Computed values

At the r²SCAN level, NaErPO₄F [C2/m, #12] (temperature: 300 K) shows a lattice thermal conductivity along the a axis within a single 100 nm grain of 1.8 W/mK, a κ_L ∥ b (within one 100 nm grain) of 1.6 W/mK and an intragranular κ_lat along the c axis (grain size 100 nm) of 1.6 W/mK.